Simulation summary

α-GeTe in R3m, Co substituting for Ge, 1 in 16
functional: BEEF-vdW
remark: doubtful: it includes the strain energy of another functional's geometry
substitution energy: 1.39 eV

cinnabar (HgS) in P3221, Nb substituting for Hg, 1 in 12
functional: rVV10
remark: doubtful
substitution energy: -0.10 eV

SeSiTh in No. 139, Ni$_\text{Si}$, 1 in every 10 substituted
functional: r2SCAN+rVV10
remark: doubtful
substitution energy: 0.93 eV

Co$_2$Si$_3$V in No. 160, Fe$_\text{Co}$ (next to 5 Si and 3 V), 1 in every 8 substituted
functional: r2SCAN
substitution energy: 0.86 eV

Ni$_3$Ta$_2$ in No. 129, Hf$_\text{Ta}$ (10-fold site), 1 in every 16 substituted
functional: PBEsol
substitution energy: -0.40 eV

Cu$_2$SSe$_3$SnZn in No. 1, Br$_\text{S}$, 1 in every 4 substituted
functional: PBEsol
remark: doubtful
substitution energy: 0.55 eV

AgCa$_2$In in No. 225, Hg$_\text{Ag}$, 1 in every 8 substituted
functional: r2SCAN+SOC
remark: doubtful: it includes the strain energy of another functional's geometry
substitution energy: -0.81 eV

Mg3Ga in R-3m, Si substituting for Ga (site 1 of 2), 1 in 8
functional: PBEsol
substitution energy: 0.37 eV